Calculated properties

r²SCAN gives trigonal H2Si2O3 (hydridosilsesquioxane) in P321, No. 150 a computed band gap of 7.41 eV. r²SCAN predicts that the monoclinic FeNiY6 (0 3 1) surface in P2_1/m, No. 11 has a work function of 3.36 eV. r²SCAN gives Sc2In2N3 in R-3m a net moment of 0.00 μB/atom. r²SCAN predicts that VMnC in Pna21 has a shear modulus of 115 GPa and a Young's modulus of 280 GPa. PBEsol+DMFT at 600 K with a fixed double counting predicts that tetragonal Al2FeGe in P4_2/mnm, No. 136 (double counting: fixed, kelvin: 600) has a magnetic ions' share of the states at the poorer edge of the gap by DMFT, taken as 0 if there is no gap or a wide band sets it of 0.00 %. r²SCAN+U gives tetragonal Cu2NiO5W in P4/nmm, No. 129 a volume of 13.8 Å³/atom. r²SCAN gives trigonal Ba2O3Sn in P-3m1, No. 164 a net moment of 0.00 μB/atom. r²SCAN predicts that Ga2IrO5 in C2/c has a largest atomic moment of 0.42 μB, a magnetisation of 0.00 T and a lead of parallel spins over the best other order of -37 meV per magnetic atom. r²SCAN+rVV10 predicts that Si2CO2 in C2 has a volume of 11.4 Å³/atom. r²SCAN+rVV10 gives monoclinic In2NiSb3 in P2, No. 3 a density of 6.33 g/cm³, an energy above competing phases of 44 meV/atom, a cohesive energy of 3.28 eV/atom and a states at Fermi level of 0.22 per eV per atom. r²SCAN gives Zr6AlGe in C2/m a density of 6.34 g/cm³, an energy above competing phases of 65 meV/atom, a cohesive energy of 5.59 eV/atom and a states at Fermi level of 0.64 per eV per atom. PBEsol+DMFT at 600 K with a fixed double counting predicts that CsTi3Bi5 in P6/mmm (double counting: fixed, kelvin: 600) has a magnetic ions' share of the states at the poorer edge of the gap by DMFT, taken as 0 if there is no gap or a wide band sets it of 0.00 %.